Calculations on a (0001) slab of LiZn3 (space group P63/mmc) (4.4 Å film) with DFT (PBEsol) (remark: doubtful: it includes the strain energy of another functional's geometry) yield a surface formation energy of 0.90 J/m2.
With DFT (PBEsol), we obtain for a (001) slab of Nb5Se2S2 (space group C2/m) (13.8 Å film) a surface formation energy of 0.90 J/m2.
With MACE-MPA-0 (machine-learned potential), we obtain for a (11-20) slab of Cs6O2ICl (space group P-6m2) (12.2 Å film) a surface formation energy of 0.08 J/m2.
With PET-MAD-S 1.6 (machine-learned potential), we obtain for the (010) surface of Ta2O5 (space group Cmmm) (19.7 Å film) a surface formation energy of 0.77 J/m2.